diniobium nitride (space group P-31m, no. 162), Pt dopant on a N site (Pt_N), lowest-energy inequivalent site, rich limits bounded by the elemental phases or spontaneous vacancy formation, competing compounds not considered
functional: optB86b-vdW on r2SCAN geometries
remark: not checked against measurements
solution energy of Pt under Nb-rich conditions, relative to bulk Pt: 3.80 eV
solution energy of Pt under N-rich conditions, relative to bulk Pt: 6.95 eV

rhenium (space group P6₃/mmc, no. 194), substitutional Ge (Ge_Re)
functional: PBEsol on r2SCAN geometries
remark: not checked against measurements
heat of solution of Ge from bulk germanium: 0.52 eV

interstitial Pb in OSG (SiCOH) (a quarter of bridging linkages CH₂), for q = 0, averaged over cells with only the lowest-energy site of each counted
functional: HSE06 on r2SCAN geometries
remark: not checked against measurements; the glass is a bond-switching model
solution energy (atomic Pb reference): -0.56 eV

zirconium carbide (space group Fm-3m, no. 225), F bound to the C vacancy, C vacancy creation plus F insertion beside 6 Zr, chemical potentials set by F₂ gas and pure carbon
functional: r2SCAN+rVV10 on rescaled r2SCAN geometries
remark: not checked against measurements
solution energy without ZPE correction: -4.06 eV
ZPE-corrected solution energy (ZPE from r2SCAN): -4.05 eV

interstitial Y in amorphous HfO₂, q = +3, midgap Fermi level, mean over the most stable site in each supercell
functional: DD-PBE0 on r2SCAN geometries
remark: not checked against measurements; a learned potential made the glass; the glass settled further in some cells
solution energy (atomic Y reference): -9.31 eV

IrSi (space group Pnma), In on Si's site
functional: PBEsol on r2SCAN geometries
remark: not checked against measurements
In impurity formation energy, referenced to bulk In and bulk Si: 2.02 eV

Mo3Si (space group Pm-3n), Rh on Si's site
functional: PBEsol on r2SCAN geometries
remark: not checked against measurements
Rh impurity formation energy, referenced to bulk Rh and bulk Si: 1.41 eV

NiSi2 (space group Fm-3m), Y on Ni's site, rich limits set by the pure elements or spontaneous vacancies, ignoring other compounds
functional: optB86b-vdW on r2SCAN geometries
remark: not checked against measurements
solution energy of Y under Ni-rich conditions, relative to bulk Y: 4.14 eV
solution energy of Y under Si-rich conditions, relative to bulk Y: 3.16 eV

interstitial Ir in amorphous Zn₂SiO₄, q = +2, midgap Fermi level, mean over the most stable site in each supercell
functional: HSE06 on r2SCAN geometries
remark: not checked against measurements; a learned potential made the glass
solution energy (atomic Ir reference): -4.94 eV

cobalt (space group P6₃/mmc, no. 194), bound vacancy–fluorine pair, FM, F coordinated by 9 Co, including the vacancy formation energy, relative to F₂ gas
functional: r2SCAN on rescaled RPBE geometries
remark: not checked against measurements; this functional tends to overestimate metals' moments
solution energy without ZPE correction: 0.03 eV
energy of solution E_sol corrected for zero-point vibrations using RPBE frequencies: 0.03 eV

interstitial Zn in amorphous MgSiO₃, q = +1, midgap Fermi level, mean over the most stable site in each supercell
functional: PBEsol on r2SCAN geometries
remark: not checked against measurements; a learned potential made the glass
heat of solution relative to bulk Zn: 0.74 eV
solution energy (atomic Zn reference): -0.84 eV

rhodium silicide (space group Pnma, no. 62), Sc dopant on a Si site (Sc_Si), chemical-potential range limited by precipitation of the pure elements or by vacancies forming spontaneously, without other compounds as competing phases
functional: optB86b-vdW on r2SCAN geometries
remark: not checked against measurements
solution energy of Sc under Rh-rich conditions, relative to bulk Sc: -0.82 eV
solution energy of Sc under Si-rich conditions, relative to bulk Sc: 0.75 eV